Relaxed structures from a DFT study of MeOH adsorbed on AlN(10-10), with one F on each top Al and one H on each top N

They can include metastable forms and reference structures, such as a clean host or a free molecule. Learned potentials proposed many of the starting structures, and made any amorphous part.

A slab (Al48CF12H16N48O), relaxed in r2SCAN+rVV10 with the first 60 atoms held:
126
Lattice="10.556 0 0 -4.6852 8.7729 0 0 0 29" pbc="T T F"
F 1.662 0.183 5
F 4.399 1.645 5
F 7.137 3.107 5
F -0.681 4.57 5
F 2.057 6.031 5
F 4.794 7.494 5
H 8.136 1.237 5.637
H 0.318 2.699 5.636
H 3.056 4.161 5.636
H 5.794 5.623 5.637
H -2.025 7.085 5.637
H 0.713 8.548 5.637
Al 1.38 0.71 6.552
N 8.307 0.917 6.597
Al 4.118 2.172 6.552
N 0.489 2.379 6.597
Al 6.856 3.635 6.552
N 3.227 3.841 6.597
Al -0.963 5.097 6.552
N 5.964 5.304 6.597
Al 1.775 6.559 6.552
N -1.854 6.766 6.597
Al 4.513 8.021 6.552
N 0.884 8.228 6.597
Al 6.636 0.751 7.45
Al -1.182 2.213 7.45
Al 1.556 3.675 7.45
Al 4.294 5.137 7.45
Al -3.524 6.599 7.45
Al -0.787 8.061 7.45
N 3.015 0.944 7.467
N 5.753 2.406 7.467
N -2.066 3.868 7.467
N 0.672 5.33 7.467
N 3.41 6.792 7.467
N -4.408 8.254 7.467
Al 0 0 9.25
N 6.924 0.213 9.236
Al 2.738 1.462 9.25
N -0.894 1.675 9.236
Al 5.476 2.924 9.25
N 1.843 3.137 9.236
Al -2.342 4.386 9.25
N 4.581 4.599 9.236
Al 0.395 5.848 9.25
N -3.237 6.062 9.236
Al 3.133 7.311 9.25
N -0.499 7.524 9.236
Al 5.278 0.001 10.14
Al 8.015 1.463 10.14
Al 0.197 2.925 10.14
Al 2.935 4.387 10.14
Al 5.673 5.849 10.14
Al -2.146 7.311 10.14
N 1.646 0.213 10.15
N 4.383 1.675 10.15
N 7.121 3.137 10.151
N -0.697 4.6 10.151
N 2.041 6.062 10.15
N 4.779 7.524 10.15
Al 1.367 0.731 11.94
N 8.292 0.944 11.93
Al 4.107 2.195 11.94
N 0.474 2.406 11.93
Al 6.843 3.656 11.941
N 3.213 3.869 11.93
Al -0.974 5.118 11.94
N 5.95 5.331 11.93
Al 1.764 6.58 11.939
N -1.869 6.791 11.929
Al 4.502 8.043 11.94
N 0.871 8.255 11.928
Al 6.646 0.733 12.83
N 3.014 0.945 12.835
Al -1.171 2.192 12.831
N 5.753 2.408 12.847
Al 1.568 3.653 12.831
N -2.066 3.867 12.843
Al 4.305 5.117 12.831
N 0.674 5.328 12.839
Al -3.515 6.581 12.829
N 3.41 6.792 12.843
Al -0.777 8.044 12.823
N 6.146 8.255 12.846
Al -0.009 0.022 14.636
N 6.924 0.212 14.614
Al 2.73 1.476 14.624
N 9.659 1.676 14.617
Al 5.462 2.944 14.636
N 1.845 3.134 14.617
Al -2.354 4.406 14.626
N 4.582 4.601 14.617
Al 0.385 5.868 14.62
N -3.237 6.06 14.614
Al 3.123 7.331 14.625
N -0.497 7.52 14.602
N 1.659 0.184 15.466
Al 8.024 1.443 15.528
N 4.4 1.648 15.467
Al 0.207 2.905 15.526
N 7.136 3.113 15.484
Al 2.945 4.367 15.527
N -0.683 4.577 15.473
Al 5.684 5.831 15.528
N 2.052 6.037 15.473
Al -2.133 7.297 15.512
N 4.79 7.498 15.483
Al 0.598 8.755 15.513
H 1.605 0.49 16.45
H 6.965 3.432 16.444
H -0.848 4.89 16.436
H 1.883 6.35 16.435
H 4.62 7.818 16.443
H 4.177 1.864 16.45
F 8.285 0.914 17.085
F 0.444 2.436 17.104
F 3.204 3.908 17.104
F 5.978 5.321 17.086
F -1.824 6.797 17.078
F 0.843 8.218 17.078
O 3.054 0.852 17.958
H 3.487 0.015 18.169
H 2.222 2.441 18.906
C 2.691 1.503 19.183
H 1.982 0.895 19.75
H 3.576 1.703 19.792
